DFT results

## SnSSe (Se-Sn-S from the bottom) on ZrSe₂ bilayer with the top layer displaced halfway from the AbC AbC toward the AbC BcA stacking, sites lettered from the bottom, anions in capitals, strained to a common lattice
optB86b-vdW results
remark: not checked against measurements
electrostatic potential step (vacuum above minus below): -330.7 mV

## bilayer of WSiGeN4 (N-Ge-N-W-N-Si-N from the bottom) on WSi2N4 in AbBcBbA CaAbAaC stacking, sites lettered from the bottom, anions in capitals, strained to a common lattice
HSE06-D3(BJ) on r²SCAN+rVV10 geometries results
remark: not checked against measurements
electrostatic potential step (vacuum above minus below): 472.1 mV

## bilayer of H-MoSTe (S-Mo-Te from the bottom) on H-MoSTe (Te-Mo-S from the bottom) in AbA BcB stacking, sites lettered from the bottom, anions in capitals
optB86b-vdW results
remark: not checked against measurements
electrostatic potential step (vacuum above minus below): -86.5 mV
interlayer shear mode of rigid layers: 18.1 cm-1
interlayer breathing mode of rigid layers: 31.2 cm-1
splitting of the top two valence bands at K: 86 meV
mean electrostatic potential at the upper layer's atoms minus the lower's: -85.2 mV

## a bilayer of PtSSe (S-Pt-Se from the bottom) midway between AbC AcB and AbC BaC stacking, sites lettered from the bottom, anions in capitals
rev-vdW-DF2 results
remark: not checked against measurements
electrostatic potential step (vacuum above minus below): 1181.8 mV

## HfSSe (Se/Hf/S, bottom to top) atop monolayer SnS₂, AbC BaC stacking, sites lettered from the bottom, anions in capitals, strained to a common lattice
HSE06-D3(BJ) on r²SCAN+rVV10 geometries results
remark: not checked against measurements
electrostatic potential step (vacuum above minus below): 17.6 mV

## bilayer of SnSSe (S-Sn-Se from the bottom) midway between AbC AbC and AbC BcA stacking, sites lettered from the bottom, anions in capitals
rev-vdW-DF2 results
remark: not checked against measurements
electrostatic potential step (vacuum above minus below): 572.1 mV

## parallel heterobilayer of MgBr₂ on HfSe₂ with AbC BcA stacking, sites lettered from the bottom, anions in capitals, strained to a common lattice
optB86b-vdW results
remark: not checked against measurements
electrostatic potential step (vacuum above minus below): 78.3 mV
interlayer shear mode of rigid layers: 11.7 cm-1
interlayer breathing mode of rigid layers: 29.2 cm-1

## bilayer of α-In2Se3-type Al2Te3 (fourfold side down) in AbBcA BaAcB stacking, sites lettered from the bottom, anions in capitals
rev-vdW-DF2 results
remark: not checked against measurements; rough, as the gap is nearly or fully closed
electrostatic potential step (vacuum above minus below): -2093.7 mV
interlayer shear mode of rigid layers: 11.9 cm-1
interlayer breathing mode of rigid layers: 21.2 cm-1